Computed values

HSE06 on r2SCAN geometries gives an O atom (bonded to 2 Ga and 2 Zn; 3.98 Å from the defect) at an O vacancy (charge 0; the missing O was bonded to 2 In, 1 Ga and 1 Zn; nearest metals In at 1.9 Å, Zn at 2.0 Å, Ga at 2.0 Å, In at 2.1 Å and Zn at 3.3 Å) in amorphous InGaZnO4 (a-InGaZnO4) (remark: such values missed their lab check; a learned potential made the glass; the sign means little, as η is near 1) a NQCC C_Q for ¹⁷O of -2.97 MHz.